DFT results

formula; space group; theory; result
AlSiO3; P-31m; r²SCAN; "EFG tensor eigenvalue Vzz for O 7.33 ×10²¹ V/m²; ηQ(O) 0.72; magnitude of the O quadrupole coupling constant 4.54 MHz; max. NQR freq. (O) 1.26 MHz"
EuPd3S4; Pm-3n; r²SCAN; "EFG tensor eigenvalue Vzz for Eu 0.00 ×10²¹ V/m²; EFG tensor eigenvalue Vzz for S -14.4 ×10²¹ V/m²; ηQ(S) 0.00; magnitude of the S quadrupole coupling constant 24.2 MHz; max. NQR freq. (S) 12.1 MHz"
Mg14ZnSi; P-6m2; r²SCAN; "EFG tensor eigenvalue Vzz for Zn -0.22 ×10²¹ V/m²; ηQ(Zn) 0.00; magnitude of the Zn quadrupole coupling constant 0.640 MHz; max. NQR freq. (Zn) 0.192 MHz; EFG tensor eigenvalue Vzz for Si 0.80 ×10²¹ V/m²; ηQ(Si) 0.00"
Rb3Ta(O2)4 (rubidium tetraperoxotantalate); I-42m; r²SCAN; "EFG tensor eigenvalue Vzz for Ta -27.4 ×10²¹ V/m²; ηQ(Ta) 0.00; magnitude of the Ta quadrupole coupling constant 2097 MHz; max. NQR freq. (Ta) 449 MHz"
LiAgCuCl4; Imma; r²SCAN+U; "EFG tensor eigenvalue Vzz for Li -0.049 ×10²¹ V/m²; ηQ(Li) 0.00; magnitude of the Li quadrupole coupling constant 0.047 MHz; max. NQR freq. (Li) 0.024 MHz; EFG tensor eigenvalue Vzz for Ag -2.29 ×10²¹ V/m²; ηQ(Ag) 0.28"
Na2Mn(CO3)2; R-3; r²SCAN+U; "EFG tensor eigenvalue Vzz for Na 0.143 ×10²¹ V/m²; ηQ(Na) 0.00; magnitude of the Na quadrupole coupling constant 0.361 MHz; max. NQR freq. (Na) 0.180 MHz; EFG tensor eigenvalue Vzz for Mn -0.88 ×10²¹ V/m²; ηQ(Mn) 0.01"
LiTl2ScBr6; P2_1/c; r²SCAN+rVV10; "EFG tensor eigenvalue Vzz for Li -0.008 ×10²¹ V/m²; ηQ(Li) 0.72; magnitude of the Li quadrupole coupling constant 0.0080 MHz; max. NQR freq. (Li) 0.0043 MHz; EFG tensor eigenvalue Vzz for Tl -3.65 ×10²¹ V/m²; ηQ(Tl) 0.95"
C17H15BrO2; P2_1; r²SCAN+rVV10; "EFG tensor eigenvalue Vzz for Br 73.3 ×10²¹ V/m²; ηQ(Br) 0.08; magnitude of the Br quadrupole coupling constant 547 MHz; max. NQR freq. (Br) 274 MHz"
YPd5Al2; I4/mmm; r²SCAN; "EFG tensor eigenvalue Vzz for Y -2.07 ×10²¹ V/m²; ηQ(Y) 0.00; EFG tensor eigenvalue Vzz for Al -0.64 ×10²¹ V/m²; ηQ(Al) 0.00; magnitude of the Al quadrupole coupling constant 2.26 MHz; max. NQR freq. (Al) 0.677 MHz"
YbMn2Ge2; I4/mmm; r²SCAN; "EFG tensor eigenvalue Vzz for Mn 0.65 ×10²¹ V/m²; ηQ(Mn) 0.00; magnitude of the Mn quadrupole coupling constant 5.17 MHz; max. NQR freq. (Mn) 1.55 MHz; EFG tensor eigenvalue Vzz for Ge 9.23 ×10²¹ V/m²; ηQ(Ge) 0.00"
Ba2ZnBi2; Ibam; r²SCAN+rVV10; "EFG tensor eigenvalue Vzz for Ba 3.11 ×10²¹ V/m²; ηQ(Ba) 0.96; magnitude of the Ba quadrupole coupling constant 17.7 MHz; max. NQR freq. (Ba) 10.1 MHz; EFG tensor eigenvalue Vzz for Zn 0.65 ×10²¹ V/m²; ηQ(Zn) 0.24"
Bi2Pd2O7; Fd-3m; r²SCAN; "EFG tensor eigenvalue Vzz for Bi -19.0 ×10²¹ V/m²; ηQ(Bi) 0.00; magnitude of the Bi quadrupole coupling constant 193 MHz; max. NQR freq. (Bi) 32.2 MHz"
Rb2Nb6VCl18; R-3; r²SCAN+U; "EFG tensor eigenvalue Vzz for Rb 0.67 ×10²¹ V/m²; ηQ(Rb) 0.00; magnitude of the Rb quadrupole coupling constant 2.18 MHz; max. NQR freq. (Rb) 1.09 MHz; EFG tensor eigenvalue Vzz for Nb -7.26 ×10²¹ V/m²; ηQ(Nb) 0.01"
Ca2AgSn2; P4/mbm; r²SCAN; "EFG tensor eigenvalue Vzz for Sn -23.2 ×10²¹ V/m²; ηQ(Sn) 0.04"
V6BP2; P-62m; r²SCAN; "EFG tensor eigenvalue Vzz for B -0.43 ×10²¹ V/m²; ηQ(B) 0.00; magnitude of the B quadrupole coupling constant 0.423 MHz; max. NQR freq. (B) 0.212 MHz; EFG tensor eigenvalue Vzz for P 2.14 ×10²¹ V/m²; ηQ(P) 0.00"
Mo12CoSi3; Pmmm; r²SCAN; "EFG tensor eigenvalue Vzz for Co -3.07 ×10²¹ V/m²; ηQ(Co) 0.75; magnitude of the Co quadrupole coupling constant 31.1 MHz; max. NQR freq. (Co) 6.28 MHz"